DFT results

formula, symmetry, system, measured, method, result
AgP2, P21/c, "+2% biaxial strain parallel to (100), zero out-of-plane strain", -, hybrid DFT (HSE06), computed band gap 1.27 eV
Mg2CuGaSe4, I-42m, "+2.4% uniaxial strain along [110], other dimensions held", -, DFT (r2SCAN), "energy relative to the unstrained cell 3.988 meV/atom; uniaxial stress, positive in tension 2.159 GPa"
Lu3LaTe4F4, Imm2, -, -, DFT-PBEsol, bulk modulus 84 GPa
ScGaZnO4, R3m, -0.75% biaxial strain in the (0001) plane, -, DFT-PBEsol, lowest optical phonon at the zone centre (negative if imaginary) 99.48 cm⁻¹; mean electronic relative permittivity 4.442; long-wavelength refractive index (mean over directions) 2.107; birefringence (extraordinary less ordinary index) -0.019
CaO2, C2/c, uniaxial strain ε = +2% along [010], "unstrained CaO2 (tetragonal, I4/mmm): refractive index = 1.895 (at 589 nm)", SOGGA11, mean electronic relative permittivity 3.225; long-wavelength refractive index (mean over directions) 1.796
Cd2Zn2STe2Se, Pm, -, -, DFT (r2SCAN), hole mass (harmonic mean over directions) 0.241 m_e; highest zone-centre vibration of the computed cell 266.7 cm⁻¹; energy of mixing from Cd2Zn2STe3 and Cd2Zn2SSe3 in the Amm2 structure 15.63 meV/atom
Au2Y2Te, Amm2, -, -, r2SCAN-L, density of states within about 0.4 eV of the Fermi level 0.827 states/eV per atom
ZrBa2GeO6, Fm-3m, -, -, evGW0@r2SCAN, computed band gap 6.00 eV
Au2SbSn, Pm, -, -, MACE-MPA-0 (machine-learned potential), bulk modulus 67 GPa
SnAuAg, F-43m, -, -, revTPSS, density of states within about 0.2 eV of the Fermi level 0.365 states/eV per atom; mean Fermi velocity 11.34 10⁵ m/s
BiY4P2Se, P2/m, -, -, hybrid DFT (HSE06), density of states within about 0.2 eV of the Fermi level 0.233 states/eV per atom
hexagonal Pd2Ge, P-62m, -3% biaxial strain in the (0001) plane, -, DFT (r2SCAN), lowest optical phonon at the zone centre (negative if imaginary) 58.64 cm⁻¹